TiW2AlC2 in P6_3/mmc, No. 194, Ga on the Al site, 1 in 8 by DFT (PBEsol) => ΔE_sub 0.17 eV
CuInSiO4 in Imma, No. 74, Al on the Si site, 1 in 6 by SCAN+rVV10 (remark: doubtful: it includes the strain energy of another functional's geometry) => ΔE_sub -0.32 eV
VSnS2Se2 in P-3m1, No. 164, Al on the Sn site, 1 in 4 by r2SCAN+D3(BJ) => ΔE_sub -1.24 eV
HfSe3 in P21/m, Pd substituting for Se (site 3 of 3), 1 in 24 by DFT-LDA (remark: doubtful: it includes the strain energy of another functional's geometry) => ΔE_sub 2.17 eV
Ta3MoS6Se2 in Imm2, No. 44, Bi on the Ta site (next to 4 S and 2 Se), 1 in 6 by HSE06+D3(BJ) => ΔE_sub 5.52 eV
ZrZn3 in Pm-3m, W substituting for Zr, 1 in 8 by optB88-vdW (remark: doubtful: it includes the strain energy of another functional's geometry) => ΔE_sub 1.65 eV
Sc3CoAl5 in Amm2, No. 38, Ni on the Co site, 1 in 4 by r2SCAN meta-GGA => ΔE_sub -0.60 eV
HfCu4Zn4 in I4/mmm, In substituting for Zn, 1 in 12 by r2SCAN meta-GGA => ΔE_sub 0.38 eV
Ag2PdSn in P-6m2, No. 187, Li on the Pd site, 1 in 9 by HSE06 hybrid DFT => ΔE_sub -0.75 eV
GeSb4Se4 in P-3m1, No. 164, As on the Ge site, 1 in 4 by rVV10 (remark: doubtful) => ΔE_sub 1.11 eV
LaPd4Ag2 in I4/mmm, No. 139, Cu on the Ag site, 1 in 8 by MACE-MPA-0 (machine-learned potential) => ΔE_sub -0.01 eV
Hf5Te4 in I4/m, In substituting for Hf (13-fold site), 1 in 15 by N12 (remark: doubtful: it includes the strain energy of another functional's geometry) => ΔE_sub 2.02 eV